DFT results

H-covered Ru(0001) (θ = 1 ML, fcc sites), surface Ru atom (bonded to 3 H and 9 Ru, and to I of the adsorbate; 0.1 Å above the adsorbate-free surface's top heavy atom; one of 3 alike) beside reacted SiI4 (split into I3Si (on Ru) and I (on Ru)), surface coverage 0.99 nm⁻²
functional: RPBE ΔSCF on r2SCAN+rVV10 geometries
remark: its lab check passed, but had no case like this; other products may be lower
ruthenium 3d5/2 electron binding energy below the Fermi level after calibration against a single experimental peak: 279.81 eV
Ru 3d5/2 CLS relative to the substrate component: -0.19 eV

H3O⁺-mediated Si–C bond hydrolysis in SiF3–CH3 (low-k SiCOH cluster model) in aqueous solution, associative attack at 1 molar etchant, with 2 more water molecules included explicitly
functional: ωB97M-V/SMD//B3LYP-D4
remark: this method missed its lab check; probably too high, as the hydronium must stay beside the bond
electronic energy of the reactant complex relative to the isolated reactants: -12.8 kJ mol⁻¹
electronic energy of the first transition state (Si-O bond formation) relative to the separated reactants: 9.4 kJ mol⁻¹
ΔE_elec of the intermediate (adduct) vs. separated reactants: 7.6 kJ mol⁻¹
electronic energy of the second transition state relative to the separated reactants (Si-O forms, Si-C breaks and 2 H transfers): 142.0 kJ/mol
electronic energy of the product complex relative to the isolated reactants: -68.8 kJ mol⁻¹

Ta2B (space group I4/mcm), r2SCAN structure
functional: r2SCAN + SOC + Boltzmann transport with a constant mean free path
remark: not checked against measurements; the lattice has imaginary phonons at 295 K in one or more functionals
Δρ_⊥/ρ_0 (orbital, averaged over three axes, Bλ = 100 T·nm): 0.85 %
Δρ_⊥/ρ_0 (orbital, averaged over three axes, Bλ = 1000 T·nm): 26 %
orbital magnetoresistance with field parallel to current (average of three axes, B times mean free path = 100 T nm): 0.60 %
orbital magnetoresistance with field parallel to current (average of three axes, B times mean free path = 1000 T nm): 21 %

methyl-terminated amorphous SiO2 with residual OH (2.8 Si-CH3 and 1.4 OH per nm²), a model of SiOCH, reaction O-H* + Ru(tmm)(CO)3 → O-Ru(CO)3(tmm·H)* (Ru(tmm)(CO)3 = tricarbonyl(trimethylenemethane)ruthenium) at a full inhibitor layer of bis(dimethylamino)dimethylsilane (bound by SiMe2(NMe2)2 + H* → SiC4H12N* + C2H7N; 0.7 per nm²), 10 Pa gas pressure, 1.45 nm² cell
functional: transition-state theory on ωB97M-V//r2SCAN+rVV10
remark: not checked against measurements; one patch of a glass that a learned potential made; the slab may have a lower form; with estimated vibrations
log10(k/s⁻¹) from the adsorbed state at 250 °C: -6.1

amorphous InGaZnO_x (In/Ga/Zn molar ratio 3/1/2), Zn atom (bonded to 4 O; 2.48 Å from the defect) at interstitial H (charge -1; as H on metal; nearest metals In at 1.7 Å, Zn at 2.4 Å, Zn at 2.4 Å, Zn at 2.5 Å and In at 2.8 Å)
functional: r2SCAN
remark: such values missed their lab check; a learned potential made the glass; usually not the lowest form at this charge
⁶⁷Zn quadrupole coupling constant (C_Q): 21.7 MHz
asymmetry parameter of the nuclear quadrupole interaction: 0.77

CoH(tmeda)Cl adsorbed on Al/Co-terminated CoAl(110), tmeda: tetramethylethylenediamine
functional: rev-vdW-DF2
remark: the program warned about an electronic state; some starts fell apart, so it may be short-lived
q_Bader(ads): -0.60 e
work function shift on adsorption at 1 adsorbate per 1.6 nm²: -1.42 eV
wavenumber of the stiffest harmonic adsorbate mode: 3049 1/cm

the reaction Co(cyclo[C(CHCH3)CHCHCHCH])(EtCp)* → Co(EtCp)* + cyclo[C(CHCH3)CHCHCHCH]* on Co(0001)
functional: harmonic transition-state theory on RPBE//rev-vdW-DF2
log₁₀ of the forward rate constant k_f (s⁻¹) at 200 °C: 4.7
log₁₀ of the forward rate constant k_f (s⁻¹) at 300 °C: 6.2
log₁₀ of the forward rate constant k_f (s⁻¹) at 400 °C: 7.3
log10 of the reverse rate coefficient in s⁻¹ per surface site at 300 °C, for unit coverages of the reacting species: -9.4

hexagonal Al1 N1 (space group P6_3mc), B4 structure, fully relaxed (pure) shear in the (11-22)[-1-123] system
functional: PBEsol
τ_true(γ = 21%): 18.9 GPa
τ_true(γ = 22.9%): 19.0 GPa
τ_true(γ = 24.5%): 18.9 GPa
τ_true(γ = 26.2%): 18.4 GPa
τ_true(γ = 28%): 17.5 GPa